Simulation summary

compound; case; theory; remark; thermochemical threshold energy at 0 K [eV]
gas-phase ion-pair formation e⁻ + C5Me5H → C10H15⁺ (SMILES [CH2]C1=C(C)C(C)C(C)=C1C) + H⁻ + e⁻; parent molecule: pentamethylcyclopentadiene; r²SCAN-D4//ωB97X-D3(BJ); not checked against measurements; 9.41